Simulation summary

formula & symmetry & method & maximum zone-centre vibrational frequency of the computational cell [cm⁻¹] & total-energy difference E − E(ordered I4/m) [meV per atom] \\
\hline
Sr$_{2}$HfZrO$_{6}$ & P4/mcc & DFT-PBEsol & 807.3 & 0.212 \\